- CsHg2Br5 (P21/m): hybrid DFT (HSE06) calculated energy gap 2.94 eV
- C14H12O6S3 (C2/c): r2SCAN+rVV10 hole effective mass along the c axis 0.84 m₀
- Ag2MgSb (I4/mmm): DFT (r2SCAN) EFG V_zz (Sb) 29.2 ×10²¹ V/m², EFG asymmetry (Sb) 0.00, magnitude of the Sb quadrupole coupling constant 384 MHz, highest nuclear quadrupole resonance frequency of antimony 115 MHz
- Hf2ZrCu4Si4 (Immm): DFT (r2SCAN) N(E_F) including spin-orbit coupling 0.40 per eV per atom, cohesive energy with SOC 5.28 eV per atom
- GaY2Si3 (Imm2): DFT (r2SCAN) Si 3p PDOS per atom integrated over occupied states 2.9, Si 3p-band center vs. E_F (occupied states) -4.47 eV
- K3Au5Pb (Imma): DFT (r2SCAN) mean atomic volume 26.5 Å3/atom
- RuNbTa2 (Fm-3m): DFT (r2SCAN) mean atomic volume 16.6 Å3/atom
- GaNi6Ca12 (Im-3): DFT (r2SCAN) density of electronic states at ε_F 0.49 per eV per atom
- Rh5Y4Sr (P4/mmm): DFT (r2SCAN) absorptive part of the interband relative permittivity at 0.5 eV 60, absorptive part of the interband relative permittivity at 0.75 eV 37, absorptive part of the interband relative permittivity at 1 eV 30, absorptive part of the interband relative permittivity at 1.25 eV 19, absorptive part of the interband relative permittivity at 1.5 eV 14, absorptive part of the interband relative permittivity at 2 eV 9.7
- Y2SiB3 (Fmmm): DFT (r2SCAN) abs. cross section per particle volume (small sphere in water, 400–700 nm) 13 μm²/μm³, abs. cross section per particle volume (small sphere in water, 700–1350 nm) 10 μm²/μm³
- Cs2GeOSeS (C2/m): r2SCAN+rVV10 calculated minimum direct band gap 3.04 eV
- Au4PtCa5 (P4/mmm): DFT (r2SCAN) average Bader volume of Ca 13.5 Å³, average Bader volume of Pt 31.2 Å³, average Bader volume of Au 32.6 Å³
- CdCaRbBr5 (C2/c): r2SCAN+rVV10 shifted to the HSE06 gap long-wavelength index of refraction 1.74, clamped-ion dielectric permittivity ε(∞) 3.04, real refractive index (589 nm) 1.78, Δn (long-wavelength limit) 0.036, optical birefringence at 589 nm 0.041, Abbe's number 29
- Rb4PaU3S12 (Im-3m): r2SCAN+rVV10 magnitude of m_s(U) with SOC 1.09 Bohr magnetons
- AlCuTeS (I212121): r2SCAN shifted to the HSE06 gap long-wavelength index of refraction 2.64, clamped-ion dielectric permittivity ε(∞) 6.97, real refractive index (589 nm) 2.88, Δn (long-wavelength limit) 0.038, optical birefringence at 589 nm 0.099, photon energy hν at the 1 per micron onset of direct absorption 1.98 eV
- Co2Ac3NaO9 (P321): r2SCAN+U net magnetization 0.00 μ_B/atom
- MgAgAl (Imma): DFT (r2SCAN) abs. cross section per particle volume (small sphere in water, 400–700 nm) 9.5 μm²/μm³, abs. cross section per particle volume (small sphere in water, 700–1350 nm) 3.0 μm²/μm³
- PuCeH2Cl4 (P-6m2): r2SCAN+rVV10 mean atomic volume 21.4 Å3/atom
- IrHfLa (P4/nmm): DFT (r2SCAN) shear modulus 18.7 GPa, Young modulus 52.8 GPa, Poisson ratio (ν) 0.41, volumetric mass density 11.5 g/cm³, K 102 GPa, universal anisotropy index A^U 3.5
- Sn2CaSrS4 (P2/m): hybrid DFT (HSE06) calculated energy gap 1.76 eV
- IrNi2Co (I-4m2): DFT (r2SCAN) E_form -0.01 eV per atom
- PaCeBa2P4 (P2/m): r2SCAN+rVV10 density of electronic states at ε_F 0.50 per eV per atom
- Mg4Zn3Ga4 (P2/m): DFT (r2SCAN) C11 117 GPa, C12 43.4 GPa, C13 46.2 GPa, C22 53.7 GPa, C23 50.8 GPa, C33 111 GPa
- BaAg2SnF8 (P2/m): DFT (r2SCAN) bulk-to-shear modulus ratio 3.10, longitudinal acoustic velocity 3.35 km s⁻¹, sound velocity v_T (shear mode) 1.59 km s⁻¹, average sound velocity 1.79 km s⁻¹, θ_D 211 K, κ_ph,min 0.57 W/m-K
- HfZr3Bi2 (Cmmm): DFT (r2SCAN) reflectance trough wavelength 400 nm, R at the reflectance dip 45 %
- Y4SbAs2Se (P2/m): r2SCAN+rVV10 C11 147 GPa, C12 38.8 GPa, C13 52.8 GPa, C22 145 GPa, C23 53.1 GPa, C33 130 GPa
- Li4Ge5O12 (P-1): DFT (r2SCAN) mean atoms-in-molecules (AIM) charge on Li 0.91 e, mean atoms-in-molecules (AIM) charge on Ge 2.50 e, mean atoms-in-molecules (AIM) charge on O -1.34 e
- Y6Ge2SiTe3 (C2/m): r2SCAN+rVV10 N(E_F) including spin-orbit coupling 0.11 per eV per atom
- Ca2MgIn9 (P4/mmm): DFT (r2SCAN) E_form -0.30 eV per atom
- Nb2CoAs (P21/m): DFT (r2SCAN) average Bader volume of Nb 14.6 Å³, average Bader volume of Co 14.3 Å³, average Bader volume of As 18.4 Å³
- CoY2La2 (C2/m): DFT (r2SCAN) C46 5.0 GPa
- CuRh3Y4 (P4/mmm): DFT (r2SCAN) density of electronic states at ε_F 0.59 per eV per atom